Simulation summary

Task: estimate the PBEsol result for the (100) surface of alpha-MgH2 (P42/mnm) (20.1 Å film).
Answer: conduction band minimum below the vacuum level 2.94 eV

Task: estimate the WC result for a ZnMn(110) slab (Pm-3m) (d_slab = 12.7 Å) (remark: not the ground state).
Answer: average DOS within approximately ±0.2 eV of the Fermi level 0.764 states/eV per atom, spin polarization ratio near the Fermi energy -51.01 % and largest local spin magnetic moment μ_spin 3.404 μB

Q: What does WC give for Pd2GeSi (Pmc21)?
A: The average DOS within approximately ±0.4 eV of the Fermi level is 0.260 states/eV per atom.

Task: estimate the PBEsol result for Si4Sn3Ge (P-43m).
Answer: average DOS within approximately ±0.4 eV of the Fermi level 0.048 states/eV per atom, arithmetic mean of the Voigt and Reuss shear moduli 40.92 GPa, aggregate Young's modulus Y (VRH) 101.5 GPa, maximum zone-centre phonon frequency ω_max of the modelled cell 356.4 cm⁻¹, mixing enthalpy with respect to F-43m SiSn and F-43m SiGe 23.28 meV atom⁻¹ and Hill-averaged Poisson ratio 0.240

Q: What does r2SCAN give for Bi2RuSr (C2/m) (remark: doubtful)?
A: The average DOS within approximately ±0.4 eV of the Fermi level is 0.383 states/eV per atom.

Task: estimate the PBE+D3(BJ) result for alpha-HgI2.
Answer: electron effective mass 0.18 m_0
As measured, HgI2 (phase not stated) has an electron mass of 0.39 m_e (along c, polaron mass, at 5 K or lower, cyclotron resonance).

Task: estimate the PBE0@PBE result for a wurtzite CdS(11-20) slab (P63mc) (d_slab = 6.3 Å).
Answer: conduction band minimum below the vacuum level 3.52 eV
As measured, CdS (P63mc) has an electron affinity of 4.5 eV.

Task: estimate the r2SCAN result for Nb16As11P4Se (C2).
Answer: theoretical energy of the lowest unoccupied state relative to the highest occupied state 0.000 eV